We ran r2SCAN+rVV10 on a surface O atom (bonded to Hf, and to Si of the adsorbate; accepting an H bond from O; level with the adsorbate-free surface's top heavy atom) beside the adsorbed product of the step O-SiH2(NEt2)* + H2O → O-SiH2(OH)* + HNEt2 (earlier: SiH2(NEt2)2 binds at O-H and loses NEt2 as HNEt2) on surface-hydroxylated m-HfO<sub>2</sub>(-111) (2.3 OH_t and 2.3 OH_br per nm²) (surface concentration Γ = 0.76 nm⁻²) (remark: the product may have lower forms) and found that its bond length O-Hf is 2.02 Å, its bond length O-Si (to the adsorbate) is 1.64 Å and its hydrogen-bond length from H to its acceptor (accepted from O) is 2.25 Å.